| formula | space group | system | method | remark | result | expt. |
|---|---|---|---|---|---|---|
| NiAsO3 | P-31m | - | r²SCAN+U with independent particles and r²SCAN+U's gap, where absorption reaches 1 per μm | by direct transitions alone, 0.68 eV above the indirect gap | optical absorption edge taken at α = 1 μm⁻¹ 3.09 eV | - |
| La3NbO7 | Cmcm | - | HSE | - | formation enthalpy -3.4 eV atom⁻¹ | - |
| Ag2InBS4(102) surface | I-4 | - | r²SCAN | - | surface formation energy 0.4 J m-2 | - |
| MgVO2 | R-3m | - | r²SCAN+U | - | incompressibility 175 GPa | - |
| GaSe2 | P-1 | - | HSE | - | p-type Fermi surface complexity factor calculated with the HSE06 hybrid functional 2.8; m_h* in the lightest direction (HSE06) 1.21 m₀; largest principal hole effective mass (HSE06) 3.59 m₀; HSE06 minimum direct VB1–VB2 splitting near the VBM 1.10 eV; assured hole complexity factor calculated with the HSE06 hybrid functional 2.5; assured hole density-of-states effective mass (HSE06) 3.50 m₀ | - |
| barium digermanate | Cmce | - | GGA-PBEsol | - | formation enthalpy -2.1 eV atom⁻¹ | - |
| CaLaCrTiO6 | Pc | - | HSE | - | calculated min. direct gap 3.76 eV; calculated fundamental gap including spin–orbit effects 3.56 eV | - |
| TlDy3Te2 | Immm | - | r²SCAN | without scattering by electrons; metallic, and in good metals electrons carry most of the heat; the lattice part leaves out scattering by electrons, so may be too high | lattice thermal conductivity along the a axis at 300 K from the Boltzmann transport equation with r2SCAN 8.52 W/mK; BTE-calculated b-direction phonon thermal conductivity κ_ph at 300 K in r2SCAN 14.71 W/mK; lattice thermal conductivity κ_L in the c direction at 300 K from the phonon BTE with the r2SCAN functional 7.76 W/mK; direction-averaged phonon thermal conductivity of the isotopically pure crystal at 300 K from the Boltzmann transport equation with r2SCAN 10.46 W/mK; largest eigenvalue of κ_lat (r2SCAN, phonon BTE, T = 300 K) 14.71 W/mK | - |
| BaZnSbF | P4/nmm | - | HSE06 with spin-orbit coupling | - | E_g (HSE06+SOC) 0.00 eV; signed inversion gap at the HSE06 level (positive if normal, negative if inverted) 0.42 eV | - |
| BeZnSi2As4 | I-4 | - | r²SCAN | - | rigidity modulus 56 GPa; elastic modulus (E) 135 GPa | - |
| Ba3ZnIn | Cmcm | - | r²SCAN | - | ρ_calc 4.62 g/cm³; signed distance to the hull of all other phases (positive above) 24 meV atom⁻¹; cohesive energy per atom 2.31 eV atom⁻¹; density of states at the Fermi energy 0.63 per eV per atom | - |
| SrAg2GeSe4 | I222 | - | r²SCAN+rVV10 | - | mean atomic volume 25 A^3/atom | - |
| Cr2UO6 | P-31m | - | Boltzmann equation in the hybrid HSE06 | without scattering by spins | lattice thermal conductivity anisotropy ratio κ_max/κ_min at 300 K (BTE, HSE06) 1.09; lowest directional lattice thermal conductivity at 300 K from the Boltzmann transport equation with HSE06 23.81 W/mK; orientation-averaged phonon thermal conductivity at 300 K calculated with the HSE06 hybrid functional 24.49 W/mK | - |
| La2ZnRhO6 | P21/c | (11-3) surface | r²SCAN | - | surface formation energy 1.2 J m-2 | - |
| MgSc2O4 | Fd-3m | - | r²SCAN+rVV10 | - | mean atomic volume 12 A^3/atom | - |
| yttrium heptatantalate(10-12) surface | P-6c2 | - | r²SCAN | - | surface formation energy 1.3 J m-2 | - |
| Y2Zr2N3 | R-3m | spin-orbit: if heavy | r²SCAN | - | Allen-Dynes logarithmic average frequency ω_ln (r2SCAN, any SOC correction included) 26.4 meV; clean-limit London penetration depth (r2SCAN, with any spin-orbit correction) 65 nm; coherence length ξ of the defect-free superconductor from r2SCAN, with any correction for spin-orbit interaction 65 nm; superconducting gap variation across the Fermi surface (r2SCAN, SOC-corrected where applicable) 41 %; λ⟨ω²⟩ (r2SCAN, with any SOC correction) 766 meV² | - |
| Li2Sr2Mg15(0001) surface | R-3m | - | r²SCAN | - | surface formation energy 0.7 J m-2 | - |
| In2Se2S | P61 | - | HSE | - | calculated band gap 2.1 eV | - |
| LiLu2Te3 | Immm | - | r²SCAN+rVV10 | - | calculated band gap 0.0 eV | - |
| SrLuCuS3 | Cmcm | - | r²SCAN, harmonic | - | lowest Γ-point optical phonon frequency (r2SCAN, negative if imaginary) 55 1/cm; highest zone-centre mode frequency from r²SCAN, neglecting LO–TO splitting 308 1/cm; min. cell-doubling phonon freq. (r2SCAN, imaginary as negative) -12 1/cm; frequency of the leading phonon instability in r²SCAN (negative, 0 if no mode is unstable) -12 1/cm; phonon cutoff frequency from r2SCAN 308 1/cm | - |
| PbCu2CdTe3S(11-2) surface | Cm | - | r²SCAN+rVV10 | - | surface formation energy 0.5 J m-2 | - |
| La4O4Se2S | Amm2 | - | DD-r²SCANH with spin-orbit coupling | - | calculated band gap 2.8 eV | - |
| chromium vanadate-III | - | start: r²SCAN | DFT (r²SCAN) | - | energy gap E_g of the r²SCAN calculation used as input to G₀W₀ 2.10 eV | - |
| Pr3Pd4Ge4(114) surface | Immm | - | r²SCAN | - | work function φ 3.8 eV | - |
| high-pressure orthorhombic iron tetraphosphide | - | - | HSE | - | calculated band gap 1.8 eV | FeP4 (monoclinic, P21/c): band gap = 0.32 eV (300 K, thermal gap, twice the resistivity activation energy, resistivity vs temperature) |
| PbGe2O6 | P4_2/mnm | temperature: 300 | Boltzmann equation in r²SCAN | - | BTE-calculated mean phonon thermal conductivity κ_ph at 300 K using the r²SCAN functional 11.49 W/mK; lattice thermal conductivity along the least conductive direction at 300 K (BTE, r2SCAN) 11.30 W/mK; ratio of maximum to minimum directional lattice thermal conductivity at 300 K from the Boltzmann transport equation with the r2SCAN functional 1.05; mean phonon Γ/ω (r2SCAN, 300 K) 1.6 %; proportion of the phonon thermal conductivity due to interband tunnelling at 300 K in r2SCAN 4.07 % | - |
| Cu2HgSnTe4 | I-42m | - | r²SCAN | - | net magnetization 0.0 μ_B/atom | - |
| Ti2Si | I4/mmm | start: PBEsol | G0W0@PBEsol | - | excited-electron lifetime at 2 eV from one-shot GW on top of PBEsol 3.24 fs; inelastic mean free path λ for electrons at 2 eV from one-shot GW with a PBEsol starting point 0.9 nm; hole lifetime at 2 eV (G0W0 on PBEsol) 2.7 fs; hole IMFP at 2 eV from PBEsol-based G0W0 1.0 nm; inelastic mean free path λ for electrons at 5 eV from one-shot GW with a PBEsol starting point 0.5 nm | - |
| AlCrCl6 | C2 | - | r²SCAN+U+rVV10 | - | four-phonon contribution to the total scattering rate of heat-carrying phonons at 300 K (BTE, r2SCAN+U) 6.4 %; MFP above which phonons contribute half of κ_L at 300 K from the Boltzmann transport equation with r²SCAN+U 33.7 nm | - |
| Na2ZnGe | Cmcm | - | r²SCAN | - | ρ_calc 3.35 g/cm³; signed distance to the hull of all other phases (positive above) -44 meV atom⁻¹; cohesive energy per atom 2.08 eV atom⁻¹; density of states at the Fermi energy 0.06 per eV per atom | - |
| thorium nitride bromide | P4/nmm | - | r²SCAN | - | ε_∞ 5.38; frequency of the lowest Γ-point optical mode 70 1/cm; highest zone-centre vibrational frequency including the LO shift 634 1/cm; average frequency ω_avg of the polar lattice vibrations 90 1/cm | - |